According to DFT (PBEsol), Ni substituting for Pt (next to 6 Ag and 6 Pt) in Pt7Ag2 (space group P-31m) (1 in 21) has a density of states within about 0.4 eV of the Fermi energy of 1.151 states/eV per atom and a spin polarization near the Fermi level of -6.32 %.
According to HSE06 hybrid DFT, Ti₂ZnN MAX phase has a density of states within about 0.4 eV of the Fermi energy of 0.343 states/eV per atom.
According to r²SCAN+SOC, the neutral La vacancy (VLa) in tetragonal LaAgCuGe₂ (space group I4̄m2, #119) (cell size N_atoms = 25) has a density of states within about 0.4 eV of the Fermi energy of 0.328 states/eV per atom.
At the HSE06 hybrid DFT level, Pt substituting for Au in PdAu2In (space group P4/mmm) (1 in 16) shows a density of states within about 0.4 eV of the Fermi energy of 0.330 states/eV per atom.
At the r²SCAN+SOC level, Pb substituting for Al in Nb3Mo3PtAl (space group R3) (1 in 4) shows a density of states within about 0.4 eV of the Fermi energy of 0.971 states/eV per atom.
According to HISS, triclinic Ta₂W₃S₁₀ (space group P1, #1) has a density of states within about 0.4 eV of the Fermi energy of 0.214 states/eV per atom.
At the DFT-LDA level, tetragonal LaAu₄Ag₂ (space group I4/mmm, #139) shows a density of states within about 0.4 eV of the Fermi energy of 0.478 states/eV per atom.
According to AM05, monoclinic Zr₆B₃N₂ (space group C2/m, #12) has a density of states within about 0.4 eV of the Fermi energy of 0.454 states/eV per atom.